DFT results

We ran ωB97M(2) with measured sublimation enthalpies on the reaction Co(CO)3(NO)(g) + 5/2 H2(g) → Co(s) + 3 CO(g) + NH3(g) + H2O(g) (remark: the same calculation in ωB97M-V missed its lab check) and found that its change in enthalpy on reaction, ΔH, at 298 K is 0.34 eV.